Simulation summary

When tetragonal SrCuAuGe2 (strontium copper gold germanide) in No. 119 is calculated with r2SCAN, the CIELAB lightness L* is 70, the a* coordinate in CIELAB color space is -4, the CIELAB b* is -4 and the metric chroma C*_ab is 6.
We ran r2SCAN on Nb2Ni2Ir in P4/mbm and found that its interband contribution to ε_2 at 0.5 eV is 37, its interband contribution to ε_2 at 0.75 eV is 37, its interband contribution to ε_2 at 1 eV is 34, its interband contribution to ε_2 at 1.25 eV is 38, its interband contribution to ε_2 at 1.5 eV is 27 and its interband contribution to ε_2 at 2 eV is 27.
We ran r²SCAN+rVV10 on triclinic C18H20CuN4O6 in No. 2 and found that its C 2p orbital occupancy per atom is 2.6, its C 2p-band center vs. VBM (occupied states) is -5.23 eV, its O 2p orbital occupancy per atom is 4.6 and its O 2p-band center vs. VBM (occupied states) is -4.09 eV.
When Li2CdMoF8 in C2/m is calculated with HSE06, the calculated electronic band gap is 2.2 eV.
We ran r²SCAN+rVV10 shifted to the HSE06 gap on monoclinic HfHg3Se2Cl6 in No. 14 and found that its long-wavelength refractive index is 2.18, its ε_inf is 4.77, its index of refraction at 589 nm is 2.28, its zero-frequency electronic birefringence Δn(0) is 0.112, its double refraction for 589 nm light is 0.133 and its Abbe number is 17.
When hexagonal MgPtAl intermetallic in No. 189 is calculated with r2SCAN, the interband contribution to ε_2 at 3 eV is 6.7 and the interband contribution to ε_2 at 5 eV is 5.6.
When tetragonal TiTaRhPt intermetallic in No. 119 is calculated with r2SCAN, the calculated electronic band gap is 0.0 eV.
We ran r2SCAN on orthorhombic Na2BaNb2O7 (sodium barium niobium oxide) in No. 44 and found that its average net Bader charge per Na atom is 0.87 e, its average net Bader charge per Ba atom is 1.59 e, its average net Bader charge per Nb atom is 2.82 e and its average net Bader charge per O atom is -1.28 e.